r²SCAN shifted to the HSE06 gap gives CsRb(N3)2 (I422) a threshold energy for direct absorption of 1 per micrometer of 5.73 eV, a calculated excess of the optical onset over the energy gap of 0.22 eV, a threshold energy for direct absorption of 10 per micrometer of 5.83 eV, an optical absorption coefficient for vertical transitions at a wavelength of 589 nm of 0.00 per μm and a photovoltaic efficiency limit of a 0.5 μm film from direct optical transitions of 0.0 %.

r²SCAN shifted to the HSE06 gap predicts that SrAgGaF₆ (P-31c) has a threshold energy for direct absorption of 1 per micrometer of 5.35 eV, a calculated excess of the optical onset over the energy gap of 0.77 eV, a threshold energy for direct absorption of 10 per micrometer of 7.69 eV, an optical absorption coefficient for vertical transitions at a wavelength of 589 nm of 0.00 per μm and a photovoltaic efficiency limit of a 0.5 μm film from direct optical transitions of 0.0 %.

r²SCAN shifted to the HSE06 gap predicts that Cs3ReH8 (I-42m) has a threshold energy for direct absorption of 1 per micrometer of 3.13 eV, a calculated excess of the optical onset over the energy gap of 0.20 eV, a threshold energy for direct absorption of 10 per micrometer of 3.33 eV, an optical absorption coefficient for vertical transitions at a wavelength of 589 nm of 0.00 per μm and a photovoltaic efficiency limit of a 0.5 μm film from direct optical transitions of 3.3 %.

r²SCAN shifted to the HSE06 gap predicts that Na₄CuTeO₆ (C2/c) has a threshold energy for direct absorption of 1 per micrometer of 3.92 eV, a calculated excess of the optical onset over the energy gap of 0.20 eV, a threshold energy for direct absorption of 10 per micrometer of 4.20 eV, an optical absorption coefficient for vertical transitions at a wavelength of 589 nm of 0.00 per μm and a photovoltaic efficiency limit of a 0.5 μm film from direct optical transitions of 0.1 %.

r²SCAN+rVV10 shifted to the HSE06 gap gives C₈H₁₂I₂ (C2/c) a threshold energy for direct absorption of 1 per micrometer of 4.20 eV, a calculated excess of the optical onset over the energy gap of 0.12 eV, a threshold energy for direct absorption of 10 per micrometer of 4.26 eV, an optical absorption coefficient for vertical transitions at a wavelength of 589 nm of 0.00 per μm and a photovoltaic efficiency limit of a 0.5 μm film from direct optical transitions of 0.0 %.

r²SCAN+rVV10 shifted to the HSE06 gap gives KLiNp₂Cl₈ (P-1) a threshold energy for direct absorption of 1 per micrometer of 3.41 eV, a calculated excess of the optical onset over the energy gap of 0.07 eV, a threshold energy for direct absorption of 10 per micrometer of 3.87 eV, an optical absorption coefficient for vertical transitions at a wavelength of 589 nm of 0.00 per μm and a photovoltaic efficiency limit of a 0.5 μm film from direct optical transitions of 1.6 %.

r²SCAN shifted to the HSE06 gap predicts that Li₃RhO₃ (R-3) has a threshold energy for direct absorption of 1 per micrometer of 3.64 eV, a calculated excess of the optical onset over the energy gap of 0.09 eV, a threshold energy for direct absorption of 10 per micrometer of 3.71 eV, an optical absorption coefficient for vertical transitions at a wavelength of 589 nm of 0.00 per μm and a photovoltaic efficiency limit of a 0.5 μm film from direct optical transitions of 0.7 %.

r²SCAN shifted to the HSE06 gap predicts that K2ReH9 (P-62m) has a threshold energy for direct absorption of 1 per micrometer of 6.54 eV, a calculated excess of the optical onset over the energy gap of 0.09 eV, a threshold energy for direct absorption of 10 per micrometer of 6.66 eV, an optical absorption coefficient for vertical transitions at a wavelength of 589 nm of 0.00 per μm and a photovoltaic efficiency limit of a 0.5 μm film from direct optical transitions of 0.0 %.

r²SCAN shifted to the HSE06 gap gives Ba₂Be₂O(BO₃)₂ (P-6c2) a threshold energy for direct absorption of 1 per micrometer of 5.96 eV, a calculated excess of the optical onset over the energy gap of 0.39 eV, a threshold energy for direct absorption of 10 per micrometer of 6.82 eV, an optical absorption coefficient for vertical transitions at a wavelength of 589 nm of 0.00 per μm and a photovoltaic efficiency limit of a 0.5 μm film from direct optical transitions of 0.0 %.

r²SCAN+U+rVV10 shifted to the HSE06 gap predicts that Tl₂SrMnCl₆ (R-3) has a threshold energy for direct absorption of 1 per micrometer of 5.19 eV, a calculated excess of the optical onset over the energy gap of 0.18 eV, a threshold energy for direct absorption of 10 per micrometer of 5.51 eV, an optical absorption coefficient for vertical transitions at a wavelength of 589 nm of 0.00 per μm and a photovoltaic efficiency limit of a 0.5 μm film from direct optical transitions of 0.0 %.

r²SCAN+rVV10 shifted to the HSE06 gap predicts that CH₄NaO₇P₂Sm (P2₁/c) (remark: 4f levels left out) has a threshold energy for direct absorption of 1 per micrometer of 7.63 eV, a calculated excess of the optical onset over the energy gap of 0.36 eV, a threshold energy for direct absorption of 10 per micrometer of 8.17 eV, an optical absorption coefficient for vertical transitions at a wavelength of 589 nm of 0.00 per μm and a photovoltaic efficiency limit of a 0.5 μm film from direct optical transitions of 0.0 %.

r²SCAN+rVV10 shifted to the HSE06 gap gives B2TeO5 (C2/c) a threshold energy for direct absorption of 1 per micrometer of 5.16 eV, a calculated excess of the optical onset over the energy gap of 0.16 eV, a threshold energy for direct absorption of 10 per micrometer of 5.25 eV, an optical absorption coefficient for vertical transitions at a wavelength of 589 nm of 0.00 per μm and a photovoltaic efficiency limit of a 0.5 μm film from direct optical transitions of 0.0 %.

r²SCAN shifted to the HSE06 gap+SOC predicts that AgPbScF₆ (P-31c) has a threshold energy for direct absorption of 1 per micrometer of 5.16 eV, a calculated excess of the optical onset over the energy gap of 0.33 eV, a threshold energy for direct absorption of 10 per micrometer of 5.45 eV, an optical absorption coefficient for vertical transitions at a wavelength of 589 nm of 0.00 per μm and a photovoltaic efficiency limit of a 0.5 μm film from direct optical transitions of 0.0 %.

r²SCAN shifted to the HSE06 gap predicts that NaCO₂Cl (C2/m) has a threshold energy for direct absorption of 1 per micrometer of 6.15 eV, a calculated excess of the optical onset over the energy gap of 0.10 eV, a threshold energy for direct absorption of 10 per micrometer of 7.21 eV, an optical absorption coefficient for vertical transitions at a wavelength of 589 nm of 0.00 per μm and a photovoltaic efficiency limit of a 0.5 μm film from direct optical transitions of 0.0 %.

r²SCAN shifted to the HSE06 gap gives KPbVO₄ (Pnma) a threshold energy for direct absorption of 1 per micrometer of 4.56 eV, a calculated excess of the optical onset over the energy gap of 0.02 eV, a threshold energy for direct absorption of 10 per micrometer of 4.73 eV, an optical absorption coefficient for vertical transitions at a wavelength of 589 nm of 0.00 per μm and a photovoltaic efficiency limit of a 0.5 μm film from direct optical transitions of 0.0 %.

r²SCAN+rVV10 shifted to the HSE06 gap predicts that CsYZnSe₃ (Cmcm) has a threshold energy for direct absorption of 1 per micrometer of 3.20 eV, a calculated excess of the optical onset over the energy gap of 0.15 eV, a threshold energy for direct absorption of 10 per micrometer of 3.75 eV, an optical absorption coefficient for vertical transitions at a wavelength of 589 nm of 0.00 per μm and a photovoltaic efficiency limit of a 0.5 μm film from direct optical transitions of 2.6 %.

r²SCAN shifted to the HSE06 gap gives FeGa₂Se₃S (P1) a threshold energy for direct absorption of 1 per micrometer of 2.81 eV, a calculated excess of the optical onset over the energy gap of 0.17 eV, a threshold energy for direct absorption of 10 per micrometer of 4.01 eV, an optical absorption coefficient for vertical transitions at a wavelength of 589 nm of 0.00 per μm and a photovoltaic efficiency limit of a 0.5 μm film from direct optical transitions of 5.9 %.

r²SCAN shifted to the HSE06 gap predicts that TlSc2IO8 (Cmmm) has a threshold energy for direct absorption of 1 per micrometer of 3.97 eV, a calculated excess of the optical onset over the energy gap of 1.00 eV, a threshold energy for direct absorption of 10 per micrometer of 4.51 eV, an optical absorption coefficient for vertical transitions at a wavelength of 589 nm of 0.00 per μm and a photovoltaic efficiency limit of a 0.5 μm film from direct optical transitions of 0.1 %.

r²SCAN+rVV10 shifted to the HSE06 gap predicts that C₁₀H₁₃BrO₂ (P2₁) has a threshold energy for direct absorption of 1 per micrometer of 4.42 eV, a calculated excess of the optical onset over the energy gap of 0.03 eV, a threshold energy for direct absorption of 10 per micrometer of 4.52 eV, an optical absorption coefficient for vertical transitions at a wavelength of 589 nm of 0.00 per μm and a photovoltaic efficiency limit of a 0.5 μm film from direct optical transitions of 0.0 %.

r²SCAN shifted to the HSE06 gap predicts that Ba3PtAl10O20 (C2/m) has a threshold energy for direct absorption of 1 per micrometer of 5.21 eV, a calculated excess of the optical onset over the energy gap of 0.59 eV, a threshold energy for direct absorption of 10 per micrometer of 6.46 eV, an optical absorption coefficient for vertical transitions at a wavelength of 589 nm of 0.00 per μm and a photovoltaic efficiency limit of a 0.5 μm film from direct optical transitions of 0.0 %.

r²SCAN+rVV10 shifted to the HSE06 gap predicts that CsInThCl₆ (P-31c) has a threshold energy for direct absorption of 1 per micrometer of 4.94 eV, a calculated excess of the optical onset over the energy gap of 0.00 eV, a threshold energy for direct absorption of 10 per micrometer of 5.12 eV, an optical absorption coefficient for vertical transitions at a wavelength of 589 nm of 0.00 per μm and a photovoltaic efficiency limit of a 0.5 μm film from direct optical transitions of 0.0 %.

r²SCAN+rVV10 shifted to the HSE06 gap gives Rb3VO2S2 (Fmm2) a threshold energy for direct absorption of 1 per micrometer of 3.32 eV, a calculated excess of the optical onset over the energy gap of 0.06 eV, a threshold energy for direct absorption of 10 per micrometer of 3.46 eV, an optical absorption coefficient for vertical transitions at a wavelength of 589 nm of 0.00 per μm and a photovoltaic efficiency limit of a 0.5 μm film from direct optical transitions of 2.1 %.

r²SCAN shifted to the HSE06 gap gives BiMg₂O₂(PO₄) (Cmcm) a threshold energy for direct absorption of 1 per micrometer of 5.08 eV, a calculated excess of the optical onset over the energy gap of 0.01 eV, a threshold energy for direct absorption of 10 per micrometer of 6.36 eV, an optical absorption coefficient for vertical transitions at a wavelength of 589 nm of 0.00 per μm and a photovoltaic efficiency limit of a 0.5 μm film from direct optical transitions of 0.0 %.

r²SCAN shifted to the HSE06 gap predicts that BaGeF₆ (barium hexafluorogermanate) (R-3) has a threshold energy for direct absorption of 1 per micrometer of 9.15 eV, a calculated excess of the optical onset over the energy gap of 0.44 eV, a threshold energy for direct absorption of 10 per micrometer of 9.65 eV, an optical absorption coefficient for vertical transitions at a wavelength of 589 nm of 0.00 per μm and a photovoltaic efficiency limit of a 0.5 μm film from direct optical transitions of 0.0 %.

r²SCAN shifted to the HSE06 gap gives Tl₂AgF₇ (Cmmm) a threshold energy for direct absorption of 1 per micrometer of 3.88 eV, a calculated excess of the optical onset over the energy gap of 1.03 eV, a threshold energy for direct absorption of 10 per micrometer of 5.10 eV, an optical absorption coefficient for vertical transitions at a wavelength of 589 nm of 0.00 per μm and a photovoltaic efficiency limit of a 0.5 μm film from direct optical transitions of 1.2 %.

r²SCAN+rVV10 shifted to the HSE06 gap predicts that NaLiPb₂Br₆ (R3) has a threshold energy for direct absorption of 1 per micrometer of 4.19 eV, a calculated excess of the optical onset over the energy gap of 0.15 eV, a threshold energy for direct absorption of 10 per micrometer of 4.31 eV, an optical absorption coefficient for vertical transitions at a wavelength of 589 nm of 0.00 per μm and a photovoltaic efficiency limit of a 0.5 μm film from direct optical transitions of 0.0 %.

r²SCAN shifted to the HSE06 gap predicts that YBO₃ (yttrium borate) (Cmcm) has a threshold energy for direct absorption of 1 per micrometer of 6.36 eV, a calculated excess of the optical onset over the energy gap of 0.35 eV, a threshold energy for direct absorption of 10 per micrometer of 7.69 eV, an optical absorption coefficient for vertical transitions at a wavelength of 589 nm of 0.00 per μm and a photovoltaic efficiency limit of a 0.5 μm film from direct optical transitions of 0.0 %.

r²SCAN+U shifted to the HSE06 gap predicts that K2NaUBr6 (P21/c) has a threshold energy for direct absorption of 1 per micrometer of 3.20 eV, a calculated excess of the optical onset over the energy gap of 0.04 eV, a threshold energy for direct absorption of 10 per micrometer of 3.35 eV, an optical absorption coefficient for vertical transitions at a wavelength of 589 nm of 0.00 per μm and a photovoltaic efficiency limit of a 0.5 μm film from direct optical transitions of 2.2 %.

r²SCAN+rVV10 shifted to the HSE06 gap gives Rb3K4NaCl8 (R-3m) a threshold energy for direct absorption of 1 per micrometer of 6.34 eV, a calculated excess of the optical onset over the energy gap of 0.01 eV, a threshold energy for direct absorption of 10 per micrometer of 7.11 eV, an optical absorption coefficient for vertical transitions at a wavelength of 589 nm of 0.00 per μm and a photovoltaic efficiency limit of a 0.5 μm film from direct optical transitions of 0.0 %.

r²SCAN shifted to the HSE06 gap predicts that K₂Mg(NH₂)₄ (P2₁/c) has a threshold energy for direct absorption of 1 per micrometer of 4.25 eV, a calculated excess of the optical onset over the energy gap of 0.29 eV, a threshold energy for direct absorption of 10 per micrometer of 6.05 eV, an optical absorption coefficient for vertical transitions at a wavelength of 589 nm of 0.00 per μm and a photovoltaic efficiency limit of a 0.5 μm film from direct optical transitions of 0.0 %.

r²SCAN shifted to the HSE06 gap predicts that Ca₂TeO₅ (P2₁/c) has a threshold energy for direct absorption of 1 per micrometer of 4.86 eV, a calculated excess of the optical onset over the energy gap of 0.34 eV, a threshold energy for direct absorption of 10 per micrometer of 5.64 eV, an optical absorption coefficient for vertical transitions at a wavelength of 589 nm of 0.00 per μm and a photovoltaic efficiency limit of a 0.5 μm film from direct optical transitions of 0.0 %.

r²SCAN shifted to the HSE06 gap gives SrZnOS (Cmcm) a threshold energy for direct absorption of 1 per micrometer of 3.88 eV, a calculated excess of the optical onset over the energy gap of 0.26 eV, a threshold energy for direct absorption of 10 per micrometer of 4.89 eV, an optical absorption coefficient for vertical transitions at a wavelength of 589 nm of 0.00 per μm and a photovoltaic efficiency limit of a 0.5 μm film from direct optical transitions of 0.4 %.